Simulation summary

gaseous Rh(CO)2(NO)⁺, doublet, cation of: dicarbonyl(nitrosyl)rhodium by ωB97X-D3(BJ) -> shortest Rh-C distance (center to ligand) 1.863 Å, longest Rh-C distance (center to ligand) 1.987 Å, Rh-N distance 1.939 Å, C-Rh-C angle 90 degrees, smallest C-Rh-N angle 95 degrees, largest C-Rh-N angle 175 degrees
gaseous Rh(MeCp)⁻, quartet, anion of: (methylcyclopentadienyl)rhodium by ωB97X-D3(BJ) -> shortest Rh-C distance (center to ligand) 2.314 Å, longest Rh-C distance (center to ligand) 2.328 Å